Formula	Symmetry	Case	Method	Result
MgAg5Zn4	P4/mmm	-	r2SCAN meta-GGA	interband contribution to ε2 at 0.5 eV 53; interband contribution to ε2 at 0.75 eV 12; interband contribution to ε2 at 1 eV 4.5; interband contribution to ε2 at 1.25 eV 2.2; interband contribution to ε2 at 1.5 eV 1.3; interband contribution to ε2 at 2 eV 5.9
Ca₄Mg₃Ir₂	C2/m, #12	-	r2SCAN meta-GGA	ρλ figure of merit along the worst transport axis 32.9 ×10⁻¹⁶ Ω m²
SrCoNi₂	R3̄m, #166	-	r2SCAN meta-GGA	bare intraband plasma frequency ħω_p 3.97 eV; minimum unscreened ħω_p over polarizations 2.42 eV; lowest bulk plasmon energy 7.33 eV; localized surface plasmon resonance quality factor −ε1/ε2 at 633 nm 0.17; percentage of solar radiation absorbed by an opaque slab 44 %; luminous transmittance T_lum for a 10 nm thin film 35 %
NbSn₃	Imm2, #44	-	r2SCAN meta-GGA	interband contribution to ε2 at 0.5 eV 22; interband contribution to ε2 at 0.75 eV 16; interband contribution to ε2 at 1 eV 17; interband contribution to ε2 at 1.25 eV 19; interband contribution to ε2 at 1.5 eV 19; interband contribution to ε2 at 2 eV 29
Ba₃Al₁₀GeO₂₀	C2/m, #12	-	r2SCAN meta-GGA	shear modulus of elasticity 73.3 GPa; modulus of elasticity 186 GPa; ν 0.27; calculated density 4.27 g/cm^3; bulk modulus of elasticity 136 GPa; A^U 0.22
PuTe₂Se	Cmcm, #63	-	r2SCAN+rVV10	net magnetization 0.00 Bohr magnetons per atom
Y₃RuSi₂	Pnma, #62	99Ru Mössbauer effect	r2SCAN meta-GGA	Ru isomer shift relative to Ru metal -0.03 mm/s; Mössbauer quadrupole coupling of ruthenium 1.04 mm/s; Vzz(Ru) 13.4 ×10²¹ V/m²; Ru quadrupolar asymmetry parameter ηQ 0.08
C30H28N2S16	P-1	-	r2SCAN+rVV10	distance to the convex hull 217 meV/atom; cohesive energy (E_coh) 4.60 eV per atom; calculated density 1.68 g/cm^3
CH₃CoNa₃O₇P₂	P2₁/m, #11	-	r2SCAN+rVV10	hole effective mass along b 8.9 mₑ
Cs₂SrPbSb₂	Ibam, #72	-	r2SCAN+rVV10	shortest Pb–Sb bond length 3.26 angstrom; shortest Sr–Sb bond length 3.30 angstrom; shortest Cs–Sb bond length 3.89 angstrom
CuMn₄GaSe₈	F4̄3m, #216	-	r2SCAN meta-GGA	electron occupation of the 4p subshell per gallium atom 1.7; electron occupation of the 4p subshell per selenium atom 4.7; barycentre of the filled part of the Se 4p band referenced to the Fermi energy -3.35 eV
Ta₃O₇F	Cmmm, #65	-	r2SCAN meta-GGA	hole effective mass along the c axis 1.4 mₑ; hole mass along the a-axis 2.3 mₑ; hole effective mass along b 5.8 mₑ
Ga₂TeS₂	I4₁md, #109	-	r2SCAN+rVV10 shifted to the HSE06 gap	long-wavelength refractive index 2.49; ε∞ 6.22; refractive index n (λ = 589 nm) 2.66; optical birefringence (λ → ∞) 0.024; birefringence (λ = 589 nm) 0.018; Abbe number 12
C₂₀H₄₀CuN₆O₆	P1̄, #2	-	r2SCAN+rVV10	NV (300 K) 8.1e+20 per cm³; VB1–VB2 splitting in the spin channel of the VBM 0.74 eV; energy distance to the opposite-spin VBM 0.43 eV
Hf₃Zr₃CuSb₂	P6̄2m, #189	-	r2SCAN meta-GGA	average Bader charge of Hf 0.90 e; average Bader charge of Zr 1.04 e; average Bader charge of Cu -2.09 e; average Bader charge of Sb -1.86 e
Fe2NiZn	P4mm	-	r2SCAN meta-GGA	shortest Fe–Ni bond length 2.49 angstrom; shortest Ni–Zn bond length 2.51 angstrom; NN Fe–Fe separation 2.55 angstrom
Pt₇InSn₂Bi₂	I4/mmm, #139	-	r2SCAN meta-GGA	Vzz(Sn) -21.1 ×10²¹ V/m²; Sn quadrupolar asymmetry parameter ηQ 0.00; Vzz(Bi) -9.82 ×10²¹ V/m²; Bi quadrupolar asymmetry parameter ηQ 0.00; absolute value of the nuclear quadrupole coupling constant of bismuth 100 MHz; Bi NQR frequency ν_NQR (highest line) 16.7 MHz
Na₂AgInF₆	R3, #146	-	r2SCAN meta-GGA	incompressibility 47 GPa
Cd₂P₃I	C2/c, #15	-	r2SCAN + SOC	valence-band spin splitting 0.00 meV; spin-splitting parameter α of the valence band 0.00 eV Å; conduction-band spin splitting 0.00 meV; coefficient α of the linear-in-k spin splitting in the conduction band 0.00 eV Å
MgZrAuZn	F-43m	-	r2SCAN meta-GGA	calculated bandgap energy 0.00 eV
LaCoZn2	Cmcm	-	r2SCAN meta-GGA	formation energy from the elements -0.21 eV per atom
Ag₂Cu₂TiS₄	I4̄2m, #121	-	r2SCAN + SOC	valence-band spin splitting 17 meV; conduction-band spin splitting 4 meV
Sr2MnBr6	P21/c	-	r2SCAN+U+rVV10 shifted to the HSE06 gap	direct optical absorption onset E_onset at 1 μm⁻¹ 5.07 eV; calculated blueshift of the absorption onset from the bandgap 0.30 eV; direct optical absorption onset E_onset at 10 μm⁻¹ 5.80 eV; direct absorption coefficient at 589 nm 0.00 per μm; theoretical maximum power conversion efficiency of a 0.5 μm thick solar cell from direct absorption 0.0 %
IrNb3S8	C2/c	-	HSE06 hybrid DFT	calculated bandgap energy 0.00 eV